Computed values

hexagonal La2O3 (P-3m1), Y on La's site, charge -1, spin 1/2, about Cs symmetry, nucleus: La with 7 O at 2.32 to 2.75 Å, 3.87 Å from the atom with the most spin by r2SCAN on HSE06 geometries (remark: hardly checked against measurements for such a metal; the defect's images may have set the spin's place; the orbital term is left out, and may be large; the isotropic part lacks core polarization) → ¹³⁹La isotropic hyperfine coupling constant 12.3 MHz, ¹³⁹La dipolar hyperfine term A_dip (A∥ = A_iso + 2A_dip) 0.27 MHz